Calculated properties

| crystal | case | functional | remark | result |
|---|---|---|---|---|
| O vacancy in the vicinity of the a-Al2O3/a-ZrO2 interface | a-ZrO2 side, 4.2 Å from interface 1, site with 3 Zr nearest neighbors | TASK | one site in one model; the same calculation in HSE06 missed its lab check | U_eff (q = 0) 0.27 eV; U_eff (q = -1) 0.10 eV |
| intact O2 molecule in the interstitial space of amorphous In–Ga–Zn oxide (In/Ga/Zn = 2/3/1) | site beside a cavity, triplet O2 when q = 0, metal-bonded through only one O, O–Zn bond length 2.21 Å | r²SCAN | a learned potential made the glass; not checked against measurements, and a related check on crystals missed; one site in one model | defect correlation energy U_eff 0.59 eV |
| N on O's site in amorphous InGaZnO4 of low density (5.24 g/cm³) | at an O site originally bonded to Ga at 1.87 Å, In at 2.11 Å, In at 2.15 Å | HSE06 | a learned potential made the glass; not checked against measurements, and a related check on crystals missed; a single hole may be bound too weakly; one site in one model | defect correlation energy U_eff -0.40 eV |
| interstitial-type H defect near the boundary of non-crystalline Al2O3 on non-crystalline SiO2 | distance to interface 1 = 2.1 Å, in a-Al2O3, CN(O) = 1 at q = +1, CN(Al) = 2 at q = -1 | HISS | one site in one model; its depth differs with its charge; the same calculation in HSE06 missed its lab check | U_eff (q = 0) -3.05 eV |
| O vacancy near the interface of orthorhombic Hf0.5Zr0.5O2(100) on amorphous SiO2 | a-SiO2 side, 5.7 Å from interface 1, site with 2 Si nearest neighbors | TASK | one site in one model; includes a wider rearrangement of the stack; not converged with the cell's size; the same calculation in HSE06 missed its lab check | U_eff (q = +1) 0.38 eV |
| N_O defect in a-In-Ga-O (In/Ga = 1/1) | at an O site originally bonded to Ga at 1.82 Å, In at 2.03 Å, Ga at 2.11 Å | HSE06 | a learned potential made the glass; not checked against measurements, and a related check on crystals missed; a single hole may be bound too weakly; one site in one model; includes a lasting rearrangement of the glass | defect correlation energy U_eff -0.49 eV |
| threefold-coordinated Si atom (Si_3≡Si•) near the interface of Al-doped HfO2/SiO2 on Si(001) | bottom interface Si(001)/SiO2, no. 4, 0.7 Å on the Si side | HISS | one site in one model; the same calculation in HSE06 failed its lab check | U_eff (q = 0) 1.13 eV |
| a Si dangling bond (backed by three C) near the interface of SiO2 on the polar faces of 4H-SiC | 0.8 Å into the 4H-SiC from interface 1, the Si face, (0001), of 4H-SiC against SiO2 | HISS | one site in one model; the same calculation in HSE06 failed its lab check | U_eff (q = 0) 1.55 eV |
| N_O defect in a-In-Zn-O (In/Zn = 5/1) | at an O site with original In–O bond lengths of 2.09, 2.14 and 2.19 Å | DD-PBE0 | a learned potential made the glass; not checked against measurements, and a related check on crystals missed; a single hole may be bound too weakly; one site in one model | defect correlation energy U_eff -0.34 eV |
| peroxide defect formed by hole self-trapping (charge state +2) in amorphous In-Ga-Zn-O (In:Ga:Zn = 2:1:1) | on atoms within a few Å of an O site at the VBM, initially bonded to Ga (1.84 Å), Zn (1.87 Å) and Zn (1.89 Å) | DD-PBE0 | a learned potential made the glass; not checked against measurements, and a related check on crystals missed; a single hole may be bound too weakly; one site in one model | defect correlation energy U_eff -0.37 eV |
| Ga vacancy near the interface of Al2O3 on GaN(0001) | interface 2: N-polar GaN(000-1) against Al2O3, site 1.6 Å into GaN with 4 N neighbours | TASK | one site in one model; the same calculation in HSE06 missed its lab check | U_eff (q = -1) 0.60 eV |
| SiO2 on Si(111) | Si dangling bond (backed by three Si, a centre of the Pb family) near the interface, at a depth of 0.9 Å in the Si from interface 2 | TASK | one site in one model; the same calculation in HSE06 failed its lab check | U_eff (q = 0) 0.95 eV |